{"formula": "Cu", "sg": "Fm-3m, cubic", "case": "F bound to a monovacancy, F in 12-fold Cu coordination", "xc": "r2SCAN meta-GGA", "remark": "it has a very soft mode at the vacancy, so its vibrations are rough", "imaginary vibrational energy ħω of F in the fixed host (lowest of three modes) [meV]": 4, "vibrational energy ħω of F in the fixed host (middle of three modes) [meV]": 7, "vibrational energy ħω of F in the fixed host (highest of three modes) [meV]": 16}